Simulation summary

one-shot HSE06 on r2SCAN+rVV10 orbitals and geometries predicts that a cubic-derived (Fm-3m) HfO2 (100) film with 6 layers of metal ions and vacuum on both sides (bare, held to its symmetry) (remark: not checked against measurements) has a bulk energy of the parent phase with respect to monoclinic P21/c bulk of 238.1 meV per cation.

B3LYP-D4/C-PCM with no outer waters predicts that the aqueous [Al(C6H5O)(H2O)5]²⁺ ion (octahedral, singlet, ligand bound by 1 phenolic O; ligand, in any protonation state: phenolate) has a maximum harmonic vibrational wavenumber of 3806 cm^-1.

ωB97M-V//ωB97X-D3(BJ) predicts that the CO⁺ + MnBr + 2e⁻ fragmentation channel of gas-phase MnBr(CO) under electron impact (remark: not checked against measurements; unsure, as CCSD(T) disagrees) has a thermochemical threshold at 0 K of 14.82 eV.

ωB97X-D3(BJ) predicts that the transition structure for MoH(O)(SiH3O)I2 formation by gas-phase addition of SiH4 to MoO2I2 (singlet path) has an imaginary frequency magnitude of 356 cm^-1, a molybdenum–silicon interatomic distance for the additional bond joining the reactants of 2.81 Å, a Mayer bond index of the additional Mo–Si bond joining the two reactants of 0.27 and a sum of Hirshfeld charges on the atoms of the first reactant of -0.07 e.

DFT-r2SCAN gives calcium difluoride (#225) (fluorite-type structure, in shear on (001) along [100], other stresses relaxed) (remark: past the first instability in r2SCAN) a ΔV/V0 at shear strain γ = 45.5% of 10.0 % and a ΔV/V0 at shear strain γ = 49% of 11.6 %.

DD-PBE0 on HSE06 geometries predicts that a defect pair of a silicon interstitial and substitutional germanium in diamond cubic elemental silicon (charge -1, spin 1/2, about Cs symmetry, nucleus: Si with 4 Si at 2.34 to 2.36 Å, 5.05 Å from the atom with the most spin, mean of 2 alike) (remark: probably depends on the cell's size; sensitive to the k-mesh) has a N↑ − N↓ in the atom's Voronoi cell of 0.009 electrons.

transition-state theory on optB88-vdW//r2SCAN+rVV10 gives the reaction MoCl5 → MoCl4* + Cl* at a full inhibitor layer of trimethoxy(propyl)silane (bound by Si(nPr)(OMe)3 → SiC5H13O2* + CH2O* + ½ H2; 2.0 per nm²) on bare Mo(110) surface (1.54 nm² cell, gas at 10 Pa) (remark: not checked against measurements; an upper limit; the adsorbed precursor is ionized, so this holds only at about one per cell; the inhibitors move aside, over an unknown barrier; with estimated vibrations) a log10 of the site-normalized net reaction rate in s⁻¹ at 250 °C, with competing channels neglected of 4.1, a log10 of the site-normalized net reaction rate in s⁻¹ at 400 °C, with competing channels neglected of 4.1 and a log10 of the site-normalized net reaction rate in s⁻¹ at 550 °C, with competing channels neglected of 4.0.

ωB97M-V//ωB97X-D3(BJ) gives gaseous MoOF⁻ (triplet, anion of: fluorooxomolybdenum) a change in electronic energy from triplet to quintet of 0.43 eV.

DFT-r2SCAN gives an O atom (bonded to 1 In, 1 Ga and 1 Zn; to 2 In and 1 Zn without the defect; 1.87 Å from the defect) at interstitial H (charge -1; as a hydroxyl; nearest metals Zn at 2.3 Å, Zn at 2.6 Å, Zn at 2.6 Å, In at 2.7 Å and Zn at 2.9 Å) in non-crystalline InGaZnO4 formed by cooling at 3 kelvin per picosecond (remark: not checked against measurements; a learned potential made the glass; metals trap two of the electrons, and in HSE06 such forms are almost never as stable as charge +1; includes a lasting rearrangement of the glass; without the cell's charged background, about 0.2 eV higher per unit of positive charge; with the core hole its sign may differ) an initial-state O 1s core-level binding energy shift relative to the O average in the defect-free film of -0.20 eV and an O 1s binding energy shift in the initial-state approximation, relative to the same atom without the defect of 0.29 eV.

transition-state theory on optB88-vdW//r2SCAN+rVV10 gives RuO4 adsorbed on a full inhibitor layer of (dimethylamino)trimethylsilane (bound by SiMe3(NMe2) + H* → SiC3H9* + C2H7N; 2.8 per nm²) on amorphous SiO2 with 4.1 OH per nm² (1.45 nm² cell) (remark: not checked against measurements; one patch of a glass that a learned potential made; the slab has a lower form; with estimated vibrations) an activation energy of non-dissociative desorption at 250 °C (Arrhenius) of 0.32 eV, a decadic logarithm of the molecular desorption rate constant in s⁻¹ at 150 °C of 11.6, a decadic logarithm of the molecular desorption rate constant in s⁻¹ at 250 °C of 12.3 and a decadic logarithm of the molecular desorption rate constant in s⁻¹ at 350 °C of 12.8.

DFT-PBEsol predicts that wz-Al0.75Sc0.25N with a cation-site Gd concentration of 8.33% (stress-free, one quasi-random Al32Sc12Gd4N48 cell, uniform polarization reversal through the layered hexagonal structure) (remark: not checked against measurements) has a switching barrier Eb of 102.9 meV per formula unit and an energy difference between the reversed and initial states at fixed dopant positions of 13.8 meV per formula unit.

DFT-r2SCAN predicts that InGaZnO4 (R3m) with Al on 4% of the Ga sites (4.9×10²⁰ cm⁻³) (crystal with Ga and Zn in separate layers, periodic array of neutral dopants, at the undoped r2SCAN lattice, no spin-orbit coupling) (remark: not checked against measurements) has a calculated undoped host band gap of 1.749 eV and an energy separation of filled and empty bands in the doped crystal at the calculated k-points of 1.770 eV.

rev-vdW-DF2//r2SCAN+rVV10 gives the reaction Ni* + 2 Cl* + CO(g) → Ni vacancy + NiCl2(CO)(g) at a top Ni atom (originally bonded to 5 Cl) on NiCl2(10-14) facet (1.44 nm² cell) (remark: not checked against measurements; another spin state is close in energy) an overall reaction energy per atom removed of 1.89 eV.

transition-state theory on optB88-vdW//r2SCAN+rVV10 gives the reaction HfI4 → HfI4* (between the inhibitors) at a full inhibitor layer of (dimethylamino)trimethylsilane (bound by SiMe3(NMe2) → SiC5H14N* + ½ H2; 2.0 per nm²) on bare W(110) surface (1.48 nm² cell, gas at 10 Pa) (remark: not checked against measurements; from a constrained structure, not a true saddle; other bonds change too; the inhibitors move aside, over an unknown barrier; the top may be a constrained point on the way into the layer; with estimated vibrations) a log10 of the rate constant of the reverse reaction in s⁻¹ at 250 °C of -4.7.

RPBE gives the (332)[1-10] symmetric tilt grain boundary in θ-CuAl2 (remark: not checked against measurements) a work of separation (W_sep) of 1.93 J m⁻².

rev-vdW-DF2 gives CO adlayer on the Si-terminated NiSi2 (111) facet (1.15 nm² cell) (remark: at best metastable in rev-vdW-DF2) an eΦ at an adsorbate coverage of 7.8 per nm² of 5.31 eV, an average Bader charge per adsorbate at a coverage of 7.8 nm⁻² of -0.58 e, an eΦ at an adsorbate coverage of 9.5 per nm² of 5.37 eV and an average Bader charge per adsorbate at a coverage of 9.5 nm⁻² of -0.56 e.

detailed balance with unit sticking on optB88-vdW//rev-vdW-DF2 predicts that Al(CH3)I2 adsorbed on the Al/Sc termination of Al3Sc(111) (remark: the same calculation in rev-vdW-DF2 missed its lab check on binding energies) has a log10 k_des (s⁻¹) at 200 °C of -5.7, a log10 k_des (s⁻¹) at 300 °C of -1.7 and a log10 k_des (s⁻¹) at 400 °C of 1.0.

r2SCAN+rVV10 predicts that a surface Al atom (bonded to 3 O, and to Br of the adsorbate; 0.4 Å above the adsorbate-free surface's top heavy atom; one of 3 alike) beside reacted SiBr4 (split into Br3Si (on Al and O) and Br (on Al)) on bare α-Al2O3(0001) (coverage 0.73 per nm²) (remark: other products may be lower) has a length of the shortest aluminum–oxygen bond of 1.70 Å, a largest bond length d(Al–O) of 1.81 Å and a distance from surface Al to the bonded Br atom of the adsorbate of 2.44 Å.

r2SCAN+rVV10 gives an AbA BaB-stacked van der Waals heterostructure of monolayer WSSe (S-W-Se, S side down) on monolayer MoSe2 (sites lettered from the bottom, anions in capitals, strained to a common lattice) (remark: not checked against measurements) a vacuum-aligned VBM at Γ (upper-side vacuum) of -4.758 eV, a wavefunction weight on layer 1 from the bottom at the valence band edge Ev of 50 %, a wavefunction weight on layer 2 from the bottom at the valence band edge Ev of 50 %, an E_CBM at K w.r.t. the vacuum above the top surface of -3.636 eV, a projected weight of the lowest-energy conduction band state on layer 1 from the bottom of 0.00 % and a projected weight of the lowest-energy conduction band state on layer 2 from the bottom of 100 %.

r2SCAN-D4//ωB97X-D3(BJ) predicts that the gas-phase dissociative ionization e⁻ + AlH2(NMe2) → AlH(NMe2) + H⁺ + 2 e⁻ (remark: not checked against measurements) has a thermochemical threshold at 0 K of 17.07 eV.

HSE06 ΔSCF on r2SCAN geometries gives an In atom (neighbours O at 2.06, 2.07, 2.15, 2.21 and 2.38 Å; nearest metal In at 3.19 Å; 2.61 Å from the defect) at an O vacancy (charge +2; the missing O was bonded to 3 In and 1 Ga; nearest metals Ga at 2.1 Å, In at 2.2 Å, In at 2.6 Å, In at 2.6 Å and Ga at 3.3 Å) in amorphous InGaO_x (In/Ga = 2/1) (remark: not checked against measurements; a learned potential made the glass; without the cell's charged background, about 0.2 eV higher per unit of positive charge) an In 3d core-level binding energy shift relative to the In average in the defect-free film of 0.79 eV.

rev-vdW-DF2 predicts that CH2CHCC adsorbed on Al/Co-terminated CoAl(110) has a shortest interfacial C–Co bond, adsorbate C to surface Co of 1.82 Å, a shortest interfacial C–Al bond, adsorbate C to surface Al of 2.22 Å, a shortest interfacial H–Co bond, adsorbate H to surface Co of 1.70 Å, a maximum C-C bond length within the adsorbate of 1.43 Å and a largest C-H bond length inside the adsorbate of 1.19 Å.

B2GP-PLYP-D3(BJ)//ωB97X-D3(BJ) gives the Cl-loss channel forming Si(SiCl3)Cl⁻ in DEA to gaseous Si(SiCl3)Cl2 (remark: not checked against measurements) a thermochemical threshold at 0 K of 1.16 eV.

G₀W₀@r2SCAN + r2SCAN relaxation energies gives boron at the zirconium position in zirconium(IV) oxide (#29) (remark: the host's gap may be too narrow; the carriers probably lie mostly on the host's atoms; not converged with the cell's size; not checked against measurements) a transition level ε(2+/1+) measured from the VBM of 0.34 eV.

r2SCAN ΔSCF on r2SCAN+rVV10 geometries predicts that a C atom (bonded to H and 2 C; one of 3 alike) of intact adsorbed pyridine on Ir(111)-(2×2)-O (θ = 1/4, fcc sites) (coverage 0.98 per nm²) (remark: not checked against measurements; at best metastable, as a reacted form is lower) has a core-level C 1s binding-energy shift (relative to C bonded to H and 2 C in gaseous pyridine, 1.39 and 1.39 Å from its heavy neighbours, after adding the adsorbate-free surface's work function) of -0.34 eV, an initial-state part of the C 1s shift (relative to C bonded to H and 2 C in gaseous pyridine, 1.39 and 1.39 Å from its heavy neighbours, after adding the adsorbate-free surface's work function) of 1.73 eV and a final-state (screening) part of the C 1s shift (relative to C bonded to H and 2 C in gaseous pyridine, 1.39 and 1.39 Å from its heavy neighbours, after adding the adsorbate-free surface's work function) of -2.07 eV.

B3LYP-D4/C-PCM with no outer waters gives [Ir(OH)5(H2O)]⁻ in aqueous solution (octahedral, doublet) an O–H bond length for the most positively charged H of 0.974 Å, a zero-point vibrational energy (ZPVE) of 241.7 kJ mol⁻¹ and a coordination number of the Ir center of 6.

LAK ΔSCF on r2SCAN geometries predicts that an In atom (with a share of the trapped electrons; neighbours O at 2.17, 2.22, 2.26 and 2.49 Å; nearest metal Zn at 3.07 Å; 3.99 Å from the defect) at interstitial H (charge -1; as a hydroxyl; nearest metals Zn at 2.2 Å, In at 2.4 Å, Zn at 2.5 Å, In at 2.6 Å and Zn at 2.6 Å) in amorphous InZnO_x (In/Zn = 1/3) (remark: not checked against measurements; a learned potential made the glass; it may ionize in a larger cell; metals trap two of the electrons, and in HSE06 such forms are almost never as stable as charge +1; includes a lasting rearrangement of the glass; without the cell's charged background, about 0.2 eV higher per unit of positive charge) has an In 3d core-level binding energy shift relative to the In average in the defect-free film of -0.69 eV.

rev-vdW-DF2//r2SCAN+rVV10 predicts that the reaction [C4H9S]* + Hf(MeCp)2Me(OMe) → Me* + [C4H9S]Hf(MeCp)2(OMe)* (Hf(MeCp)2Me(OMe) = methoxo(methyl)bis(methylcyclopentadienyl)hafnium) at a full inhibitor layer of butanethiol (bound by BuSH → C4H9S* + ½ H2; 6.1 per nm²) on bare Cu(111) surface (1.48 nm² cell) (remark: not checked against measurements; a product has no bond to the surface, and might desorb; a surface atom is drawn up, over an unknown barrier) has a reaction energy with the products still adsorbed, referenced to the separated reactants of 1.00 eV.

rev-vdW-DF2 predicts that solid C8H18Br4Si2 (SMILES CC(C)(C)[Si](Br)(Br)[Si](Br)(Br)C(C)(C)C) (molecular crystal, space group P-1, 1 formula unit per primitive cell) (remark: this method missed its lab check on differences between like compounds; this functional's sublimation energies depend on the pseudopotentials) has a vibrationless sublimation energy Δ_subE at 0 K of 109.0 kJ mol⁻¹, a Δ_subH at 298 K of 105.1 kJ mol⁻¹, a static sublimation energy without molecular relaxation of 110.0 kJ mol⁻¹ and a conformational energy change from the in-crystal to the relaxed gas-phase geometry of -1.1 kJ mol⁻¹.

r2SCAN-D4/SMD//B3LYP-D4 with no outer waters predicts that the aqueous conversion of [Cu(C3H2O4)2(H2O)]³⁻ (T-shaped, singlet, ligand bound by 2 carboxyl O) to [Cu(C3H2O4)2(H2O)]³⁻ (tetrahedral, singlet, ligand bound by 3 carboxyl O) (ligand, in any protonation state: malonate) (remark: not checked against measurements) has a standard Gibbs free energy change at 25 °C of 3.9 kJ mol⁻¹.

r2SCAN+rVV10//rev-vdW-DF2 gives the CH3C(C)CHC(C)CH + O → CH3C(C)CHC(C)C + OH reaction with all species adsorbed on Ru(0001) (remark: the same calculation in rev-vdW-DF2 missed its lab check) an ETS − EIS, with the reactants adsorbed separately as the initial state of 1.88 eV.

ωB97X-D3(BJ) predicts that gaseous ZrOI⁻ (singlet, anion of: iodooxozirconium) has an ω_1 (harmonic, 3 modes in ascending order) of 124 cm^-1, an ω_2 (harmonic, 3 modes in ascending order) of 204 cm^-1 and an ω_3 (harmonic, 3 modes in ascending order) of 936 cm^-1.